Computed values

compound, symmetry, theory, cell volume per atom [Å³ per atom]
Mn3(BF4)2F4, "C2, monoclinic", r²SCAN+U, 12.5